Calculated properties

Crystal & Symmetry & System & Theory & Remark & Result \\
\hline
theta-Al2O3 & C2/m & Re substituting for Al (4-fold site), 6.25% Re & GGA-PBEsol & - & calculated highest occupied to lowest unoccupied eigenvalue gap 0.921 eV \\
orthorhombic In₅GaP₄Sb₂ & C222 & neutral In-site vacancy (V_In) (site 3 of 3), relative to the pure elements, supercell of 24 atoms & optB88-vdW & doubtful: it includes the strain energy of another functional's geometry & defect formation energy 2.7 eV \\
hexagonal Ti₃Ni₃Ge₂Si & P-62m & (10-10) facet, 5.3 Å thin film & GGA-PBEsol & - & average DOS within approximately ±0.2 eV of the Fermi level 1.282 states/eV per atom \\
Ti3Cu2Al4 & C2/m & - & r²SCAN+rVV10 & - & average DOS within approximately ±0.2 eV of the Fermi level 0.547 states/eV per atom \\
tetragonal NpAsS & P4/nmm & neutral As self-interstitial (Asᵢ), 24-atom supercell & r2SCAN meta-GGA & - & average DOS within approximately ±0.4 eV of the Fermi level 0.657 states/eV per atom; spin polarization near E_F 69.77 %; net spin magnetic moment per cell 28.08 μ_B; maximum local spin moment 3.704 μ_B \\
GaAl7P8 & P3m1 & neutral P vacancy (site 4 of 8), 64-atom cell, from the pure elements & r2SCAN meta-GGA & - & defect formation energy 4.6 eV \\
tetragonal Ni₂AuIn₂ & P4/mbm & (1 0 0) facet, 6.9 Å thin film & r²SCAN+rVV10 & - & average DOS within approximately ±0.2 eV of the Fermi level 0.591 states/eV per atom \\
orthorhombic RbUAuSe₃ & Cmcm & (1 1 0) facet, 11.9 Å thin film & GGA-PBEsol & - & electron work function 4.0 eV \\
GdSI & - & Bi substitutional on S (Bi_S) in a sheet, 1 in every 12 substituted & GGA-PBEsol & - & maximum local spin moment 6.943 μ_B \\
trigonal La₂Pt₃PdSn₂ & P3m1 & neutral La-site vacancy (V_La) (8-fold site), relative to the pure elements, supercell of 32 atoms & GGA-PBEsol & doubtful & defect formation energy 4.1 eV \\
trigonal YIr₂O₆ & P-31m & (11-20) facet, 10.4 Å thin film & r2SCAN meta-GGA & not the ground state; doubtful: the cells may differ in a second way, such as a distortion that only some of them made, so their differences needn't come from the stated change & ionisation energy 5.5 eV \\
tetragonal CaCo₂Sb₂ & I4/mmm & (1 0 1) facet, 11.8 Å thin film & optPBE-vdW & - & average DOS within approximately ±0.2 eV of the Fermi level 1.083 states/eV per atom; spin polarization near E_F -39.46 %; maximum local spin moment 1.318 μ_B \\
monoclinic ScHf₂Zn₉ & C2/m & (1 0 0) facet, 8.4 Å thin film & GGA-PBEsol & - & electron work function 4.2 eV \\
monoclinic Ba₃Zn₄Ge₂ & C2/m & (0 1 0) facet, 8.8 Å thin film & GGA-PBEsol & - & average DOS within approximately ±0.2 eV of the Fermi level 0.675 states/eV per atom \\
trigonal TlPtAsO₆ & P312 & - & GGA-PBEsol & - & c33 155.2 GPa; c44 45.88 GPa; Poisson's ratio from the Hill-averaged bulk and shear moduli 0.320; isotropic aggregate V_P 5.028 km/s; S-wave velocity of the polycrystalline material 2.589 km/s; Debye temperature (elastic) 378.9 K \\
monoclinic Ta₅Co & C2/m & - & HSE12s & doubtful: the cells may be in different spin or electronic states, so their differences needn't come from the stated change & average DOS within approximately ±0.2 eV of the Fermi level 0.518 states/eV per atom \\